Computed values

Within RPBE//rev-vdW-DF2, the elementary step cyclo[C(C)CHCHCHCH]* + O* -> cyclo[C(C)CCHCHCH]* + OH* on the Ru(0001) surface is found to have an activation barrier with respect to the separately adsorbed reactants of 1.89 eV.
the reaction Mo(CH2CHCH2)4* + H* → Mo(CH2CHCH2)3* + CH3CHCH2* on the Mo(110) surface was studied in r²SCAN+rVV10//rev-vdW-DF2 (remark: the same calculation in rev-vdW-DF2 missed its lab check; a lower path, on which other bonds change too, may exist; only an estimate, as no saddle converged; further bonds break past the saddle), where its activation barrier with respect to the separately adsorbed reactants equals 1.67 eV.